Crystal, System, Functional, "Ea for Na diffusion (2% Na-site vacancies, uMLIP-MD) [eV]"
monoclinic sodium aluminum fluoride, "element: Na, temperature: 600, vacancies: 2", "PET-MAD, by classical dynamics", 0.40